DFT results

Task: estimate the HSE06@PBE result for Ga4TeSe3 [P3m1] (-2.25% uniaxial strain along [1-100]).
Answer: theoretical band gap 0.97 eV

Task: estimate the HSE06@PBE result for SnHfPb2O6 [#87] (at 8 GPa).
Answer: theoretical band gap 3.36 eV